* Ru (10-11) GB with C at both interstitial site 2 and the small-volume substitutional site: PET-MAD (a learned potential) GB segregation energy E<sub>seg</sub> per defect -0.119 eV, excess volume ΔV/A 0.984 Å
* Σ11(113) grain boundary in Cu with C at interstitial site 1 (2-fold supercell): r²SCAN (relaxing) GB segregation energy E<sub>seg</sub> per defect -0.874 eV, grain boundary energy per unit area -0.3 J/m2, excess volume ΔV/A 0.310 Å
* Σ = 5 (310) boundary in molybdenum containing sulfur in interstitial void 3: PET-MAD (a learned potential) GB segregation energy E<sub>seg</sub> per defect -2.58 eV, grain boundary energy per unit area -0.993 J/m2, excess volume ΔV/A 0.749 Å
* (10-11) ruthenium grain boundary with one atom removed from the large-volume site per 2-fold cell: r²SCAN (relaxing) GB segregation energy E<sub>seg</sub> per defect 0.16 eV, grain boundary energy per unit area 2.42 J/m2, excess volume ΔV/A 0.540 Å, area-specific resistance 0.6614 fΩ m²
* a (11-23) grain boundary in Ru with S in hole 2 and S in hole 3: PET-MAD (a learned potential, grain ang: 18, relaxed ang: 13) GB segregation energy E<sub>seg</sub> per defect -1.68 eV, grain boundary energy per unit area -0.346 J/m2, excess volume ΔV/A 1.03 Å
* Σ5(210) grain boundary in copper with one sulfur atom in interstitial position 1 and another replacing the host atom at the large-volume site: PET-MAD (a learned potential) GB segregation energy E<sub>seg</sub> per defect -0.996 eV, excess volume ΔV/A 2.79 Å
* C-doped Σ3(112) Mo grain boundary (dopant at interstitial site 2, small-volume Mo site vacant, 2-fold supercell): PET-MAD (a learned potential) GB segregation energy E<sub>seg</sub> per defect -0.91 eV, excess volume ΔV/A 0.595 Å
* Ru (10-11) GB with O at both interstitial site 2 and the small-volume substitutional site: DFT-r2SCAN GB segregation energy E<sub>seg</sub> per defect -1.83 eV, grain boundary energy per unit area -3.87 J/m2, excess volume ΔV/A 1.05 Å, area-specific resistance 0.9765 fΩ m²
* Σ7(123) copper grain boundary with the atom at the large-volume site removed in a cell enlarged 2-fold: PET-MAD (a learned potential) GB segregation energy E<sub>seg</sub> per defect -0.919 eV, grain boundary energy per unit area 1.02 J/m2, excess volume ΔV/A 0.297 Å
* Cu Σ11(113) GB + O_i (site 1) + O_i (site 2) in a ×2 cell: PET-MAD (a learned potential, grain ang: 18, relaxed ang: 12) GB segregation energy E<sub>seg</sub> per defect -0.654 eV, grain boundary energy per unit area -0.641 J/m2, excess volume ΔV/A 0.881 Å
* Mo Σ9(114) GB (model 2) with an interstitial O atom at position 1: PET-MAD (a learned potential) GB segregation energy E<sub>seg</sub> per defect -2.14 eV, grain boundary energy per unit area 0.571 J/m2, excess volume ΔV/A 0.510 Å